Simulation summary

With HSE, we obtain for silver aluminate (AgAlO$_{2}$) in Pna2$_{1}$, orthorhombic (under biaxial strain of -1% in the (001) plane) a lowest photon energy hν with α ≥ 10 μm⁻¹ of 4.988 eV, a reflectance at 589 nm of 9.443 %, a RI at 589 nm of 1.887, an extinction coefficient κ (λ = 589 nm) of 0.000, a RI at 193 nm of 2.111 and an extinction coefficient κ (λ = 193 nm) of 0.477.

Calculations on KRbU2O6 in Fm-3m (+3% uniaxial strain along [111]) with HLE16 yield a lowest photon energy hν with α ≥ 10 μm⁻¹ of 1.609 eV, a reflectance at 589 nm of 21.93 %, a RI at 589 nm of 2.565, an extinction coefficient κ (λ = 589 nm) of 0.658, a RI at 193 nm of 0.751 and an extinction coefficient κ (λ = 193 nm) of 0.876.

With M06-SX, we obtain for In2Al6Sb5As3 in P3m1 (-1.5% biaxial strain in the (0001) plane) a lowest photon energy hν with α ≥ 10 μm⁻¹ of 2.841 eV, a reflectance at 589 nm of 31.29 %, a RI at 589 nm of 3.534, an extinction coefficient κ (λ = 589 nm) of 0.133, a RI at 193 nm of 1.159 and an extinction coefficient κ (λ = 193 nm) of 2.597.

With LDA, we obtain for LiCu$_{3}$ZrTe$_{4}$ in P$\bar{4}$3m, cubic (+3.6% [001]/[110] shear strain) a lowest photon energy hν with α ≥ 10 μm⁻¹ of 1.997 eV, a reflectance at 589 nm of 40.61 %, a RI at 589 nm of 4.354, an extinction coefficient κ (λ = 589 nm) of 0.813, a RI at 193 nm of 1.873 and an extinction coefficient κ (λ = 193 nm) of 2.035.

Calculations on lead borophosphate (PbBPO$_{5}$) in P3$_{1}$21, trigonal with LAK yield a lowest photon energy hν with α ≥ 10 μm⁻¹ of 5.656 eV, a reflectance at 589 nm of 9.014 %, a RI at 589 nm of 1.858, an extinction coefficient κ (λ = 589 nm) of 0.000, a RI at 193 nm of 2.329 and an extinction coefficient κ (λ = 193 nm) of 0.437.

Calculations on KNaZnCdSbP in P3m1, trigonal with HSE yield a lowest photon energy hν with α ≥ 10 μm⁻¹ of 1.962 eV, a reflectance at 589 nm of 30.54 %, a RI at 589 nm of 3.368, an extinction coefficient κ (λ = 589 nm) of 0.561, a RI at 193 nm of 1.283 and an extinction coefficient κ (λ = 193 nm) of 1.499.

With MVS, we obtain for KBiTi$_{2}$O$_{6}$ in R3, rhombohedral a lowest photon energy hν with α ≥ 10 μm⁻¹ of 3.588 eV, a reflectance at 589 nm of 18.18 %, a RI at 589 nm of 2.486, an extinction coefficient κ (λ = 589 nm) of 0.000, a RI at 193 nm of 2.220 and an extinction coefficient κ (λ = 193 nm) of 1.354.

With r²SCAN, we obtain for MgZn$_{5}$S$_{4}$Te$_{2}$ in R3, rhombohedral a lowest photon energy hν with α ≥ 10 μm⁻¹ of 3.589 eV, a reflectance at 589 nm of 20.54 %, a RI at 589 nm of 2.658, an extinction coefficient κ (λ = 589 nm) of 0.033, a RI at 193 nm of 2.397 and an extinction coefficient κ (λ = 193 nm) of 2.212.